- K2TeBr4 [I4/mmm]: TM ΔEf -1.31 eV atom⁻¹
- tetragonal RuAl5 [I4/mcm, tetragonal]: TM (remark: doubtful: it includes the strain energy of another functional's geometry) ΔEf -0.26 eV atom⁻¹
- monoclinic Mg6CdZnO8 [C2/m, monoclinic]: DFT (r2SCAN) ΔEf -2.54 eV atom⁻¹
- orthorhombic YTaN2O [Pnma, orthorhombic]: hybrid DFT (HSE06) ΔEf -2.05 eV atom⁻¹
- HfFeGe [P4/nmm]: DFT (LDA) (remark: doubtful: it includes the strain energy of another functional's geometry) ΔEf -0.65 eV atom⁻¹
- trigonal LaYZn2In2 [P-3m1, trigonal]: AM05 (remark: doubtful: it includes the strain energy of another functional's geometry) ΔEf -0.45 eV atom⁻¹
- Mg8LaAg4 [I4/mmm]: PBEsol+D3(BJ) (remark: doubtful: it includes the strain energy of another functional's geometry) ΔEf -0.18 eV atom⁻¹
- tetragonal Pd2CuAl [I4/mmm, tetragonal]: vdW-DF2 (remark: doubtful: it includes the strain energy of another functional's geometry) ΔEf -0.48 eV atom⁻¹
- tetragonal Al2S2Se [I4_1md, tetragonal]: DFT (LDA) ΔEf -1.04 eV atom⁻¹
- Ba3Al4 [Immm]: DFT (LDA) (remark: doubtful: it includes the strain energy of another functional's geometry) ΔEf -0.21 eV atom⁻¹
- orthorhombic Ti3Mn5In [Imm2, orthorhombic]: DFT-PBEsol ΔEf -0.09 eV atom⁻¹
- tetragonal Ba5Ag [P4/mmm, tetragonal]: BEEF-vdW (remark: doubtful: it includes the strain energy of another functional's geometry) ΔEf -0.08 eV atom⁻¹
- KAcCl4 [Fd-3m]: hybrid DFT (HSE06) ΔEf -2.45 eV atom⁻¹
- monoclinic ZrW2MoSe7S [Pm, monoclinic]: rev-vdW-DF2 ΔEf -0.73 eV atom⁻¹
- cubic Mn12Al3Ga [Im-3m, cubic]: DFT-PBEsol ΔEf 0.00 eV atom⁻¹
- monoclinic CuBiO2 [C2/m, monoclinic]: r2SCAN+D3(BJ) ΔEf -0.91 eV atom⁻¹